compound, symmetry, functional, volume [Å³ per atom]
Cd1 Cl5 Cs2 K1, Ima2, r²SCAN+rVV10, 34